Calculated properties

Within rev-vdW-DF2, Si3H8 adsorbed on the (010) surface of ScSi with mixed Sc/Si termination (lattice parameters c < a < b) (remark: this method missed its lab check on binding energies; some starts fell apart, so it may be short-lived) is found to have a ΔG_ads (harmonic approximation, 200 °C, 10 Pa) of -0.83 eV, a ΔG_ads (harmonic approximation, 300 °C, 10 Pa) of -0.51 eV and a ΔG_ads (harmonic approximation, 400 °C, 10 Pa) of -0.19 eV.
the gas-phase dissociative electron attachment e⁻ + InCl2(Me-amd) → InCl(Me-amd) + Cl⁻ (Me-amd: N,N'-dimethylacetamidinato) was studied in PBE0-D3(BJ)//ωB97X-D3(BJ) (remark: not checked against measurements), where its minimum energy thermochemically required for the reaction at 0 K equals 0.47 eV.
Within B2GP-PLYP-D3(BJ)//ωB97X-D3(BJ), gaseous Mo(O)Et (name: ethyloxomolybdenum) (remark: not checked against measurements; a ground state's spin is unsure; spin-contaminated) is found to have an adiabatic electron affinity E_ea of 0.93 eV and an E(neutral) − E(anion) at the anion's equilibrium geometry of 0.94 eV.
Ru6/Rh(111) (before reaction with the surface) was studied in RPBE (remark: the same calculation in r2SCAN+rVV10 missed its lab check; its magnetic state differs between methods), where its energy of the heaped or upright form less the flat-lying form equals 0.75 eV.